Pb16Ti7SiO32 (space group Cm)
functional: r2SCANh
magnetic moment per atom: 0.00 μB/atom

Mg₂In₂S₅ (space group P3̄m1)
functional: r2SCAN+rVV10
atomic volume: 22.2 Å^3/atom

YCo(CN)6 (space group P63/mmc)
functional: LDA
magnetic moment per atom: 0.00 μB/atom

Ag₃TeS (space group P3̄)
functional: r2SCAN+rVV10
magnetic moment per atom: 0.00 μB/atom

Hf₃TaN₂ (space group Cmcm)
functional: r2SCAN
mass density: 13.93 g/cc
energy relative to competing phases: 106 meV/atom
cohesive energy (E_coh): 7.38 eV per atom
D(E_F): 0.34 per eV per atom

NdAsO4 (space group P21/c), (021) surface
functional: r2SCAN
surface energy γ: 0.79 J/m2

Ga3O3N (space group Imm2)
functional: r2SCAN
bulk elastic modulus: 212 GPa

Ge2TeSe (space group R-3m)
functional: HSE06
magnetic moment per atom: 0.00 μB/atom

MnPtBe₂ (space group Fm3̄m), (1 0 0)-oriented surface
functional: r2SCAN
surface energy γ: 2.02 J/m2

stannite CuZn₂GaSe₄
functional: HSE06
computed minimum direct energy gap: 1.76 eV
computed band gap in the presence of spin-orbit coupling: 1.68 eV
mass density: 5.31 g/cc
energy relative to competing phases: 3 meV/atom

Mg₂ZnS₃ (space group Cc)
functional: r2SCAN+rVV10
shear modulus μ: 24 GPa
E: 64 GPa

Nb5Ge3 (space group I4/mcm)
functional: r2SCAN
magnetic moment per atom: 0.00 μB/atom

SrRhCu (space group Imma)
functional: r2SCAN
formation energy: -0.20 eV per atom

NaLa(CO₃)₂ (space group Pmc2₁)
functional: HSE06
computed band-gap energy: 5.74 eV

YZr4N5 (space group C2/m), neutral N vacancy
functional: r2SCAN
vacancy-induced Δμ_tot: 0.00 Bohr magnetons

Dy₂ZnS₄ (space group Pnma)
functional: HSE06
remark: 4f levels left out
computed minimum direct energy gap: 3.28 eV
computed band gap in the presence of spin-orbit coupling: 3.24 eV
experiment: Dy2ZnS4 (orthorhombic): band gap = 3.1 eV